Within r2SCAN+rVV10, the reaction O-H* + TiCl4 → O-TiCl3* + HCl (first ligand exchange) on hydroxylated wurtzite ZnO(10-10), with 3.0 terminal OH, 3.0 bridging OH and 3.0 H2O per nm² (1.34 nm² cell) (remark: other bonds change too) is found to have a zero-point energy correction to the activation energy from the adsorbed state of -0.13 eV, a change in the transition-state energy on including ZPE, versus separated reactants of -0.13 eV, a ZPE shift of the initial-state adsorption energy (before reaction) of 0.00 eV and a ZPE(separated products) − ZPE(separated reactants) of -0.14 eV.

the reaction NH* + O* → OH* + N* on Al-terminated RuAl(100) was studied in r2SCAN+rVV10//rev-vdW-DF2 (remark: the same calculation in rev-vdW-DF2 missed its lab check; a lower minimum lies just before the saddle), where its activation energy relative to the separately adsorbed reactants equals 0.62 eV.